DFT results

Crystal, Space group, Case, Functional, Remark, Result, observed
Cr3B4, Immm, -, DFT-r2SCAN, -, longest distance from B to its first shell of neighbours 1.750 Å, -
CoFeSi, P6_3/mmc, -, PET-OMat-S (machine-learned potential), without LO-TO splitting, highest zone-center phonon 385 cm-1, -
Pd5Co, Cmmm, at 2.5 GPa, LDA (VWN), -, density of states within about 0.2 eV of the Fermi level 1.500 states/eV per atom; spin polarisation near the Fermi level -52.64 %; largest spin moment on one atom 2.126 μB, -
C4H6Te2, Fdd2, -, HSE06+D3(BJ), -, calculated smallest direct gap 3.426 eV; hole mass (harmonic mean over directions) 2.568 m_e, -
Pd4MnTiHf6, I4mm, -, DFT-r2SCAN, not the ground state; doubtful, magnetic moment 0.19 μB/atom, -
VTa2SiC4, P3m1, -, r²SCAN+rVV10, -, density of states within about 0.2 eV of the Fermi level 0.288 states/eV per atom, -
GaAlAu10Eu2, P-4m2, on the lattice of Ca2Au10AlGa, DFT-r2SCAN, -, magnetic moment 1.00 μB/atom, -
RuTi2Ge2, P4/mbm, -, BEEF-vdW, -, volume 15.7 Å³/atom, -
OsMoKO6, P312, -, LDA+U, -, density of states within about 0.2 eV of the Fermi level 0.618 states/eV per atom; spin polarisation near the Fermi level 11.31 %; largest spin moment on one atom 0.864 μB, -
Cu8SiGe3S12, P1, -, DFT-r2SCAN, -, formation energy -0.41 eV/atom, -
Mo5SSe4Te5, P3m1, -, r²SCAN+rVV10, -, volume 22.8 Å³/atom, -
C12H14Cl2N2O8, P-1, -, HSE06+D3(BJ), doubtful: it includes the strain energy of another functional's geometry, formation energy -0.11 eV/atom, -
Pb2TeS, P4/mmm, -, DFT-HSE06, -, calculated smallest direct gap 0.466 eV, -
Au2GeSe3, Imm2, -, EV93, -, density of states within about 0.2 eV of the Fermi level 0.268 states/eV per atom, -
C8H9FN2O3, P-1, -, DFT (LDA), doubtful: it includes the strain energy of another functional's geometry, formation energy -0.56 eV/atom, -
HfZr4Se5Te5, P3m1, "+3% uniaxial strain along [1-100], other dimensions held", r²SCAN+rVV10, -, "density of states within about 0.4 eV of the Fermi level 0.220 states/eV per atom; energy relative to the unstrained cell 6.894 meV/atom; uniaxial stress, positive in tension 2.689 GPa", -
TiS, P-6m2, -, DFT-HSE06, -, calculated band gap 0.00 eV, -
Al8P5As3, Amm2, Amm2 order with 54% unlike pairs, DFT-HSE06, -, volume 21.4 Å³/atom, -
AgLi3Sr4Te4F4, I-42m, -2% uniaxial strain along [110], DFT-HSE06, -, calculated smallest direct gap 3.228 eV, -
TiPo, P6_3/mmc, -, DFT-HSE06, without LO-TO splitting, highest zone-center phonon 243 cm-1, -
Ga6P2AsSb3, P3m1, +1% biaxial strain in the (0001) plane, DFT-r2SCAN, -, volume 25.3 Å³/atom, -
Mn2IrO4, Imma, Imma order with 46% unlike pairs, v2-sregTM, not the ground state, magnetic moment 1.29 μB/atom, -
Sc6Lu2SbAs7, Imm2, -2% uniaxial strain along [010], DFT-r2SCAN, -, lattice constant a 7.934 Å; lattice constant b 10.93 Å; lattice constant c 7.932 Å; density 6.109 g/cm³; mean distance to the nearest neighbour 2.717 Å; shortest distance from Sb to its first shell of neighbours 2.800 Å, -
Al2YLa, Amm2, -, DFT (LDA), doubtful: it includes the strain energy of another functional's geometry, energy relative to the P4/mmm structure 48.09 meV/atom, -
C3H12BN, R3m, at 3 GPa, HSE06+D3, -, calculated smallest direct gap 8.250 eV; hole mass (harmonic mean over directions) 2.441 m_e, -
RuCu5Al4, P3m1, -, PBEsol+DMFT, -, largest lasting moment of a d shell in the paramagnet 0.410 μB; largest instantaneous moment of a d shell 1.561 μB; mass enhancement of the quasiparticles 1.224, -
Cu4Pt3, R3m, at 6 GPa, DFT (LDA), -, density of states within about 0.2 eV of the Fermi level 0.488 states/eV per atom, -
monoclinic As2Te3, -, +3% uniaxial strain along [001], PBEsol+D3, -, electron effective mass 0.10 m_e, unstrained As2Te3 (C2/m): electron mass = 0.36 m_e (300 K)
Kr, Im-3m, at 2 GPa, optB86b-vdW, -, volume 36.0 Å³/atom, -
Mg2CdBr6, C2/m, -, r²SCAN+D3(BJ), -, volume 27.3 Å³/atom, -
alpha-MoNiO4, C2/m, "+2.4% biaxial strain in the (001) plane, other dimensions held", MACE-MPA-0 (machine-learned potential), -, "energy relative to the unstrained cell 10.87 meV/atom; mean in-plane stress, positive in tension 5.331 GPa", -
Ni2InSn3, P42/mcm, -, WC, doubtful: it includes the strain energy of another functional's geometry, energy relative to the Pn-3m order 5.033 meV/atom, -